compound; symmetry; method; shear elastic modulus [GPa]; E-modulus [GPa]
K3S6ScY2; C2/m; r2SCAN; 32; 78